Computed values

| Formula | Symmetry | Method | Lowest optical phonon at the zone centre (negative if imaginary) [cm⁻¹] |
|---|---|---|---|
| Ge3As2P | C2/m | rVV10 | 58.26 |
| Mn-Co compound Mn5Co2 | C2/c | PBEsol | 153.3 |
| Mg4ZnIn5 | P-1 | PET-OMat-S (machine-learned potential) | 32.80 |
| Fe2NiGa inverse Heusler alloy | - | SevenNet-0 (machine-learned potential) | 144.1 |
| Sn2AsTe | R3m | PBEsol | 71.12 |
| Pb2Sn2SeTe3 | R-3m | PBEsol | 34.73 |
| barium magnesium silver germanide BaMgAgGe2 | I-4m2 | PET-OMAD-S (machine-learned potential) | 58.77 |
| Pt3GeBi5 | P31m | PET-OMAD-S (machine-learned potential) | 48.72 |
| Zr-Pd-Zn compound ZrPd2Zn2 | P4/mbm | MACE-MPA-0 (machine-learned potential) | 38.97 |
| V-W compound VW8 | I4/mmm | PET-OMat-S (machine-learned potential) | 120.5 |
| titanium tungsten boride TiWB2 | Pmc21 | PBEsol | 164.4 |
| CaMgP | I4/mmm | MACE-MPA-0 (machine-learned potential) | 121.3 |